Simulation summary

crystal	case	functional	remark	dopant segregation energy E_seg referenced to the film's middle layers (negative when segregation is favoured) [eV per Y]
unsupported (001) nanosheet comprising 6 cationic layers of m-ZrO₂ (P21/c)	(2×1) slab cell, clean, 2 Y-for-Zr substitution and 1 V_O per 54 Å² surface unit cell, dopants in the surface cation plane	one-shot HSE06 on r²SCAN+rVV10 orbitals and geometries	the same calculation in r2SCAN+rVV10 missed its lab check; the doped film is only metastable with the dopants in the middle	-0.488